Compound; Symmetry; Case; Method; Electronic density of states near the Fermi level (within about 0.4 eV) [states/eV per atom]
ZrTiTa2Si8; Pmm2, no. 25; hafnium on the tantalum site (site 2 of 2), 1 out of 8; r²SCAN-L; 0.388
HfPt3Se6Te2; P3m1, no. 156; -; rVV10; 0.325
Nb5Ir7; Pmm2, no. 25; neutral iridium monovacancy (site 3 of 5), 24-atom host supercell; DFT-HSE06; 0.664
Nb3V2N5; P-6m2, no. 187; oxygen on the nitrogen site (next to 3 Nb and 3 V), 1 out of 20; DFT-PBEsol; 0.171
Nb2N3; Pnma, no. 62; -; DFT-PBEsol; 0.280
Bi2Te3-type In2Te3; -; -; r²SCAN+D3(BJ)-ATM; 0.302
Ti10VSb5; C2, no. 5; -; MS-PBEl; 0.923
Ga4NP2As; P3m1, no. 156; neutral arsenic monovacancy, 32-atom host supercell; vdW-DF3-opt2; 0.108
Cu6NbO8; Fm-3m, no. 225; -; TM; 0.553
NbTa4Mo; P-1, no. 2; -; DFT (LDA); 1.067
LaInAl; P31m, no. 157; silver on the indium site, 1 out of 9; DFT-HSE06; 0.473
Sc6P2S3O; P-1; -; r²SCAN+D3(BJ)-ATM; 0.382
Sn5Se6; C2/m, no. 12; -; DFT (LDA); 0.414
Ca6ZnAl; C2/m, no. 12; -; DFT-HSE06; 0.623
PtAlO4; I41md, no. 109; -; N12; 0.463
Y5Ru2Au; Fmmm, no. 69; -; AM05; 0.814